When the band of the symmetric W-F stretch of F bonded to Ru and W (one mode per cell) at the reacting site after the step WF5* → WF4* + F* (earlier: WF6 dissociates at its bond to F) on bare (0001)-oriented Ru (supercell cross-section 1.0 nm²) is calculated with rev-vdW-DF2 (remark: not checked against measurements; the product may have lower forms), the out-of-plane IR intensity per cell is 1.4 km/mol.

We ran r²SCAN on Cr-doped Rh Σ5 (210)[001] symmetric tilt grain boundary (fcc) (area per solute atom of 0.81 nm²) (remark: not checked against measurements; the host has moments that may be an artifact) and found that its E(solute at its as-cleaved free-surface site) − E(solute on a substitutional site in bulk Rh) is 0.07 eV.

When Os_Ta in cubic TaC (space group Fm-3m, #225) (chemical potentials bounded by the elemental phases or spontaneous vacancy formation, competing compounds not considered) is calculated with RPBE on r²SCAN geometries (remark: not checked against measurements), the heat of solution of bulk osmium at the Ta-rich limit is 2.93 eV and the heat of solution of bulk osmium at the C-rich limit is 2.51 eV.

When the Zr_Hf–Ta_Hf pair in m-HfO₂ (spin-1/2 center with charge 0 and roughly C1 symmetry) is calculated with HSE06, the total hafnium spin population is 0.05 electrons, the total oxygen spin population is 0.25 electrons, the total tantalum spin population is 0.68 electrons and the total zirconium spin population is 0.02 electrons.

We ran ωB97M-V/SMD//B3LYP-D4 on the aqueous cleavage of the Nb-O bond of NbO(OH)2-ONbO(OH)2 (a cluster model of Nb2O5) by F⁻ (3 further explicit waters, etchant at 1 mol/L, a path on which the metal first binds the new group) (remark: this method missed its lab check; includes the metal's uptake of water; the metal may hold too few waters; forms with a further bridge, which can be much lower, were left out) and found that its ΔE_el(separated reactants → reactant complex) is -106.8 kJ mol⁻¹, its electronic energy of transition state 1 (niobium–fluorine bond formation) referenced to the infinitely separated reactants is -116.9 kJ mol⁻¹, its relative electronic energy of the intermediate with the bond uncleaved and a new ligand other than water at the metal center (separated reactants = 0) is -147.3 kJ mol⁻¹ and its electronic energy of the product complex relative to the isolated reactants is -115.9 kJ mol⁻¹.

We ran rev-vdW-DF2 on the transition state for diffusion of H into the N-terminated ε-TaN(10-11) surface (between the most stable absorbed states of H at depths ≤ 2.15 Å and 2.15–4.3 Å, at 1.2 atoms/nm²) (remark: the saddle leads to a state with a displaced host atom) and found that its maximal displacement magnitude among host atoms is 1.06 Å and its elastic energy of the host crystal is 1.32 eV.

When Ag on Al's site in alpha-Al2O3 (space group R-3c) (charge +1, spin 1/2, about C1 symmetry, nucleus: O with 3 Al at 1.85 to 1.99 Å and 1 Ag at 2.12 Å, 2.12 Å from the atom with the most spin) is calculated with DD-PBE0 on HSE06 geometries, the ¹⁷O Fermi contact term is -60.0 MHz, the A_dip(¹⁷O) (A∥ = A_iso + 2A_dip) is -42.4 MHz and the atomic spin population (Voronoi partitioning) is 0.241 electrons.

We ran HISS on N on O's site in monoclinic ZrO2 (space group P21/c) (on the O site with 3 Zr neighbours at a mean 2.09 Å, net spin 0 μB at charge +3 and 1 μB at charge +2, in a metastable form at charge +3) (remark: one charge is never the lowest (negative U); a lower electronic state was found; such values missed their lab check) and found that its Franck–Condon energy E_FC in final charge state +3, from the ground-state geometry of initial charge state +2 is 1.44 eV, its Huang–Rhys factor on the q = +3 potential energy surface, starting from the q = +2 structure is 33, its effective mode energy in charge state +3, one-dimensional +3/+2 configuration coordinate is 39 meV, its Franck–Condon energy E_FC in final charge state +2, from the ground-state geometry of initial charge state +3 is 1.60 eV, its Huang–Rhys factor on the q = +2 potential energy surface, starting from the q = +3 structure is 33 and its effective mode energy in charge state +2, one-dimensional +3/+2 configuration coordinate is 44 meV.

We ran PBEsol on Ir diffusion along the coincidence interface of Rh(111) with Ti-terminated TiN(111) (matched at 16:13 surface cells, rotated by 13.9°, TiN strained by -0.4% and -0.4%) (remark: the same calculation in r2SCAN missed its lab check; an idealized interface; metastable, as the host can rebuild around the defect) and found that its segregation energy relative to the most stable site in bulk Rh (negative = favourable) is -0.04 eV.

When aqueous-phase silicon–nitrogen bond hydrolysis assisted by NH₃ in silicon nitride modeled as the Si(OH)₂F-NHSiH₃ cluster (3 additional explicit water molecules, 1 M etchant, associative mechanism) is calculated with ωB97M-V/SMD//B3LYP-D4 (remark: this method missed its lab check), the Gibbs energy ΔG of the post-reactive complex relative to the reactants at infinite separation (25 °C) is -20.2 kJ mol⁻¹.

We ran r²SCAN+rVV10 on the etch step *GaCl2 + Cl2(g) → *GaCl2-Cl + Cl (on 1 P), where Cl is shared with Ga (Cl2 splitting its Cl-Cl bond; once the site has reacted with 2 Cl2) on bare GaP(110) (1.25 nm² cell) (remark: not checked against measurements; a barrierless path may exist; a higher saddle may lie on the way; a lower path may exist; the molecule first splits at other atoms; the saddle covers only a later part of the step; the saddle covers only part of the step) and found that its reverse barrier is 0.04 eV.

We ran LAK on r²SCAN geometries on an O atom (neighbours Ga at 1.84 Å (which has 4 O), Ga at 1.88 Å (3 O), Zn at 1.97 Å (4 O); 3.0 Å from the defect) at an O vacancy holding one H (charge 0; as H on metal; the missing O was bonded to 1 Ga and 3 Zn; nearest metals Zn at 1.6 Å, Ga at 1.8 Å, Zn at 2.2 Å, Zn at 2.7 Å and Zn at 3.5 Å) in amorphous mixed oxide of indium, gallium and zinc in the atomic proportions 1:3:6 (remark: not checked against measurements; a learned potential made the glass; this form is never the stable one in HSE06) and found that its one-third of the trace of the ¹⁷O hyperfine tensor is -42.3 MHz, its smallest-magnitude ¹⁷O A-tensor principal component is -34.6 MHz, its principal ¹⁷O hyperfine coupling constant of intermediate magnitude is -34.8 MHz and its ¹⁷O hyperfine principal value (largest in magnitude) is -57.7 MHz.

When one impact of a neutral 15 eV Ar atom on amorphous InGaZnO₄ with no surface termination (incident along the surface normal, impact point 0.1 Å from the centre of the widest gap among the topmost atoms, path 1.13 Å from O at 1.8 Å below the top and 1.83 Å from Zn at 2.4 Å below the top, substrate at 0 K, depths relative to the highest host atom, positive downward) is calculated with r²SCAN molecular dynamics (remark: one trajectory, not a mean; a learned potential made the glass), the projectile d_NN (t = 58 fs) is 2.20 Å, the projectile d_NN (t = 87.4 fs) is 2.25 Å, the projectile d_NN (t = 165.4 fs) is 2.80 Å, the projectile d_NN (t = 228.4 fs) is 3.59 Å and the projectile d_NN (t = 270.4 fs) is 4.26 Å.

We ran DD-PBE0 on HSE06 geometries on Cl_Si in Si (spin-1/2 center with charge 0 and roughly C1 symmetry) (remark: may be spin-contaminated) and found that its total chlorine spin population is 0.05 electrons and its total silicon spin population is 0.95 electrons.

We ran r²SCAN on vacancy-assisted Ru migration in cubic OsAl (space group Pm-3m, #221) (on the Os sublattice, in a pair with one Os vacancy) (remark: not checked against measurements; an upper bound; activation energies built on it missed their lab check) and found that its activation energy for migration in three dimensions is 2.83 eV and its highest saddle-point energy for solute jumps, relative to the most stable solute–vacancy pair is 2.40 eV.

When gaseous YH(NHMe)2 (name: hydridobis(methylamido)yttrium) is calculated with binary-encounter-Bethe (BEB) theory on G0W0 levels//ωB97X-D3(BJ) (remark: not checked against measurements), the peak electron-impact total ionization cross section (TICS) is 17.7 Å² and the electron energy at the peak of the ionisation cross section is 69 eV.

When the gas-phase abstraction Rh(MeCp)(chd) + OH → Rh(cyclo[CH2CHCHCHCHCH])(MeCp) + H2O (chd: 1,3-cyclohexadiene) is calculated with ωB97X-D3(BJ), the activation entropy ΔS‡ at 298 K and 1 bar for the doublet pathway from isolated reactants is -148.5 J/(mol K) and the ZPVE term in the enthalpy barrier for the doublet channel with respect to infinitely separated reactants is -2.7 kJ mol⁻¹.

When the gas-phase protolysis Rh(CH2CHCHCH2)Cp + CH3CH2OH → Rh(CH2CHCHCH2)(CH3CH2O) + CpH is calculated with transition-state theory with Eckart tunneling on PW6B95-D3(BJ)//ωB97X-D3(BJ) (remark: the same calculation in ωB97M-V missed its lab check on rates), the log₁₀ of the rate coefficient in cm³ molecule⁻¹ s⁻¹ at 100 °C in the high-pressure limit is -34.8, the log₁₀ of the rate coefficient in cm³ molecule⁻¹ s⁻¹ at 200 °C in the high-pressure limit is -30.6, the log₁₀ of the rate coefficient in cm³ molecule⁻¹ s⁻¹ at 300 °C in the high-pressure limit is -27.8 and the log₁₀ of the rate coefficient in cm³ molecule⁻¹ s⁻¹ at 400 °C in the high-pressure limit is -25.8.

We ran binary-encounter-Bethe (BEB) theory on G0W0 levels//ωB97X-D3(BJ) on gaseous P(NH2)2 (name: diamidophosphorus) (remark: not checked against measurements) and found that its Maxwellian EII rate coefficient at kT_e = 2 eV is 7.5e-16 m³/s, its Maxwellian EII rate coefficient at kT_e = 3 eV is 3.9e-15 m³/s, its Maxwellian EII rate coefficient at kT_e = 5 eV is 1.9e-14 m³/s and its Maxwellian EII rate coefficient at kT_e = 10 eV is 7.8e-14 m³/s.

We ran optB88-vdW//rev-vdW-DF2 on the loss of one H atom from adsorbed Ir(CH₂CHCH₂)(CO)₃ to the Ir(211) surface, leaving Ir(CH₂CHCH)(CO)₃* and H*, at an oxygen precoverage of 7.7 atoms per nm² (cell cross-section 1.82 nm^2) (remark: the same calculation in rev-vdW-DF2 missed its lab check on clean surfaces' barriers; an adsorbed state may be short-lived; it may split as it lands; a lower path, on which other bonds change too, may exist; the path may rise further; only an estimate, as no saddle converged) and found that its activation barrier relative to the adsorbed reactant is 0.96 eV.

We ran PBEsol on the band of the O-H stretch of hydrogen-bonded OH bonded to Si (one mode per cell) at the reacting site before the step O-MoOCl3* + H → O-MoOCl2* + HCl (earlier: MoOCl4 binds at O-H and loses Cl as HCl) on low-cristobalite SiO₂(101) (single-silanol coverage: 4.9 nm⁻²) (supercell cross-section 1.6 nm²) and found that its mean internuclear distance r of the bonds taking part in the stretch is 0.985 Å.

We ran LDA on rocksalt MgO with 6 Mg replaced by Be in a supercell of 16 formula units (most favorable arrangement found, cell and ions relaxed, space group P1, pseudo-cubic axes with a ≤ b ≤ c, monodomain fixed-strain response at 0 K) (remark: not checked against measurements; the rock-salt cell is probably only metastable; the rock-salt cell is far from its ideal form; r2SCAN+rVV10 misses the rise in permittivity seen in real (Be,Mg)O films) and found that its dielectric constant along c between fields of ±1 MV/cm is 20.9, its induced polarization at 1 MV/cm in the stiffer direction along the c axis is 1.67 μC/cm², its energy storage density at 1 MV/cm in the stiffer direction along the c axis is 0.82 J/cm³, its induced polarization at 1 MV/cm in the softer direction along the c axis is 1.85 μC/cm² and its W_st at 1 MV/cm (field along the softer of ±c) is 0.94 J/cm³.

When a slab of Pca2_1 Hf₀.₅Zr₀.₅O₂(111) in contact on both sides with the (111) surface of short-circuited iridium electrodes (6 cation planes thick, ordered alloy, fcc Ir strained to fit the film, abrupt single-domain model, polarization counted from cubic fluorite, with 1/2 N added for each outermost cation at its top interface, polarized toward the top interface, at the interface that the polarization points toward) is calculated with r²SCAN+rVV10 (remark: not checked against measurements), the out-of-plane separation Δz between the film's outermost cations and the electrode's terminating plane is 2.93 Å, the intralayer buckling of the electrode's 1st layer is 0.25 Å, the total Bader charge in the interface-side half of the electrode slab is 2.65 e/nm², the average net charge on the film's outermost nitrogen atoms from Bader analysis is -1.06 e, the average net charge on the film's outermost oxygen atoms from Bader analysis is -1.24 e and the max. height of film N above the film's terminating cation layer is 1.73 Å.

When gaseous Ge(OH)(dmamp) (name: (1-dimethylamino-2-methyl-2-propoxo)(hydroxo)germanium) is calculated with binary-encounter-Bethe (BEB) theory on G0W0 levels//ωB97X-D3(BJ) (remark: this method missed its lab check), the peak electron-impact total ionization cross section (TICS) is 27.1 Å².